Within HSE06, Cd2Ga2Se5 (P21) is found to have a calculated band gap of 2.21 eV.
La3Pt2Zn3 (Cmcm) was studied in r2SCAN, where its calculated band gap equals 0.00 eV.